When the complex formed by a germanium substitutional and fluorine in an interstitial position (Ge_Si–F_i) in elemental silicon (Si) (charge +1, C1 but nearly Cs symmetry, local vibrational mode: the only one, an asymmetric Si-F-Si stretch) is calculated with RPBE at r2SCAN's lattice, the harmonic wavenumber (64-site cell, one k-point) is 560 cm-1.